Task: estimate the r2SCAN with HSE06's shift result for Zn₀.₅₇Al₀.₁₈Si₀.₁₈Sn₀.₀₇O₁.₃₄ glass (remark: a learned potential made the glass).
Answer: refractive index at 633 nm 1.828

Q: What does r2SCAN with HSE06's shift give for a-In₁₉.₉Si₇.₅Sn₅.₂Ga₄.₉O₆₂.₅ (remark: a learned potential made the glass)?
A: The refractive index at 633 nm is 1.947.

Q: What does r2SCAN with HSE06's shift give for a-Ga₃₁.₉Zn₁₀.₁O₅₈ (remark: a learned potential made the glass)?
A: The refractive index at 633 nm is 1.902.

Q: What does r2SCAN with HSE06's shift give for a-SiBN:H (50 at.% Si, 8 at.% B, 12 at.% N and 30 at.% H, mass density 2.081 g cm⁻³) (remark: a learned potential made the glass; this method failed a lab check: refractive index)?
A: The refractive index at 633 nm is 3.249.

Q: What does r2SCAN with HSE06's shift give for a-Ga₂₀.₃In₁₇.₄Zn₂.₈O₅₉.₄ (remark: a learned potential made the glass)?
A: The refractive index at 633 nm is 2.006.

Task: estimate the r2SCAN with HSE06's shift result for a-In₃₀.₅Zn₁₁.₉O₅₇.₆ (remark: a learned potential made the glass).
Answer: refractive index at 633 nm 2.156

Q: What does r2SCAN with HSE06's shift give for a-Zn₂₆.₁In₈.₇Sn₈.₇O₅₆.₅ (remark: a learned potential made the glass)?
A: The refractive index at 633 nm is 2.110.

Q: What does r2SCAN with HSE06's shift give for a-Sn₁₉Ge₈.₆In₆.₉O₆₅.₅ (remark: a learned potential made the glass)?
A: The refractive index at 633 nm is 2.016.

Task: estimate the r2SCAN with HSE06's shift result for a-Al₁₅.₈Si₁₂La₉.₈O₆₂.₄ (remark: a learned potential made the glass).
Answer: refractive index at 633 nm 1.733

Q: What does r2SCAN with HSE06's shift give for a-In₂₁.₇Ga₁₄.₇Zn₄.₅O₅₉.₁ (remark: a learned potential made the glass)?
A: The refractive index at 633 nm is 2.038.

Task: estimate the r2SCAN with HSE06's shift result for a-SiN:H (39 at.% Si, 34 at.% N and 27 at.% H, mass density 2.230 g cm⁻³) (remark: a learned potential made the glass; this method failed a lab check: refractive index).
Answer: refractive index at 633 nm 2.112

Task: estimate the r2SCAN with HSE06's shift result for a-In₂₅.₆Zn₁₁.₂Sn₄.₅O₅₈.₇ (remark: a learned potential made the glass).
Answer: refractive index at 633 nm 2.151